Simulation summary

zinc-blende indium antimonide, +1.2% uniaxial strain along [110]
functional: PBEsol
lowest zone-centre optic mode frequency (negative when imaginary): 173.3 1/cm